## W5Mo [Cmmm], (010) surface plane, film thickness 9.0 Å
GGA-PBE results
average nearest-neighbor distance ⟨d_NN⟩: 2.690 Å
distance between the top and bottom atomic planes of the slab: 6.618 Å
shortest interatomic distance: 2.677 Å